First-principles data

r2SCAN+D3(BJ) predicts that a two-dimensional (2D) nanosheet of Sb6STe8 in #8 (thickness 1 layer) (remark: doubtful) has an ionization energy of 5.3 eV.
HSE06@PBE predicts that the (11-20) facet of Zn3S2Se in #156 (7.7-Å-thick slab) has an ionization energy of 6.7 eV.
r2SCAN+D3(BJ)-ATM predicts that the (100) surface of Ga5P2Sb3 in Imm2 (8.3 Å film) has an ionization energy of 5.1 eV.
HISS gives the neutral point defect V_{Zr} in a sheet of ordered Zr0.75Ti0.25S2 (calculated in a cell of 36 atoms) an ionization energy of 7.4 eV.
HSE12s predicts that the (001) surface of Na2Cu2ZrS4 in C2/m (19.5 Å film) (remark: doubtful: the run may have ended in a false, metastable or unconverged electronic or spin state) has an ionization energy of 3.4 eV.
r2SCAN gives a (11-20) film of ZnSnSbBi (about 9 Å thick (on the ordered crystal's own axes), with As for the outermost Bi) an ionization energy of 4.7 eV.
r2SCAN+rVV10 predicts that the (001) surface of NaRhF6 in Fm-3m (8.3 Å film) has an ionization energy of 8.0 eV.
r2SCAN predicts that the (010) surface of Pb2CdS2Se in P1 (4.2 Å film) has an ionization energy of 5.3 eV.
HSE06 gives the (11-20) surface of Sr2FeAuO6 in R-3 (5.6 Å film) (remark: not the ground state) an ionization energy of 6.2 eV.
PBEsol gives the (10-11) surface of SrMn2F6 in P-31m (14.0 Å film) an ionization energy of 4.5 eV.
PBEsol gives the (100) surface of IrF4 in Fdd2 (14.0 Å film) an ionization energy of 7.3 eV.
r2SCAN predicts that the (010) facet of CuCd2InSe4 in #8 (10.5-Å-thick slab) has an ionization energy of 5.0 eV.
r2SCAN+rVV10 gives the (110) facet of Rb2PdCl3I in #38 (6.2-Å-thick slab) an ionization energy of 5.4 eV.
PBEsol gives the (010) surface of Ag2HgSiS3Se in Cm (7.9 Å film) an ionization energy of 6.1 eV.
HISS gives the (010) facet of SrWO4 in #13 (5.8-Å-thick slab) an ionization energy of 8.8 eV.
vdW-DF3-opt2 gives a sheet of WMoS2Se2 in C2/m (1 layer) (remark: doubtful) an ionization energy of 5.4 eV.
LDA gives the (010) facet of Sc3BiS6 in #11 (7.5-Å-thick slab) an ionization energy of 5.8 eV.
r2SCAN+D3(BJ)-ATM gives the (100) facet of ordered GaAs0.8Sb0.2 in #82 (9.1-Å-thick slab) an ionization energy of 4.8 eV.
LAK predicts that the (001) facet of wolframite-type MgWO4 (4.9-Å-thick slab) has an ionization energy of 8.2 eV.
HSE06 predicts that the (11-20) facet of GaBAs2 in #156 (14.6-Å-thick slab) has an ionization energy of 4.6 eV.
r2SCAN predicts that the (110) facet of AgAsO3 in #12 (4.1-Å-thick slab) has an ionization energy of 6.4 eV.
r2SCAN+rVV10 predicts that the (10-11) facet of NaMnCl3 in #148 (10.8-Å-thick slab) has an ionization energy of 5.8 eV.
HSE06 predicts that the (010) facet of RbHgF2Br in #11 (7.3-Å-thick slab) has an ionization energy of 7.3 eV.
r2SCAN predicts that the (11-20) facet of ordered In0.4Ga0.6P0.2Sb0.8 in #160 (4.3-Å-thick slab) has an ionization energy of 5.2 eV.